{"compound": "GeSe (amorphous)", "system": "reaction Ge-Se + HCl → Ge-Cl + H-Se of one molecule with one Ge-Se bond, at one 2.43 Å bond picked as typical, with the attacked Ge bonded to 2 Se and 1 Ge, and the leaving Se to 2 Ge at an angle of 104° to the bond, in the product", "method": "r2SCAN+rVV10", "remark": "a learned potential made the glass; the attacked bond doesn't fully break", "Ge–Se distance for the scissile bond (attacked to departing atom) [Å]": 2.62, "distance from the molecule-derived Cl to the attacked Ge site [Å]": 2.38, "Cl–H distance (Cl from the molecule, H the transferred atom) [Å]": 2.99, "Se···H distance (leaving atom to transferred atom) [Å]": 1.49}